Calculated properties

Crystal; Space group; Method; Theoretical VBM–CBM gap [eV]; measured
Sn₃Ge₄Si; C2, no. 5; HSE06 hybrid DFT; 0.56; -
CuSiTe₂; C2/m, no. 12; HSE06 hybrid DFT; 0.00; -
4H-AlN; P63mc; r2SCAN meta-GGA; 4.67; AlN (4H, P63mc): band gap 5.9 eV (film, 298 K, approximate value, epitaxial layer on 4H-SiC, reflectance spectra)
BaLu₂O₄; Pnma, no. 62; DD-RSH-CAM with spin-orbit coupling; 5.99; -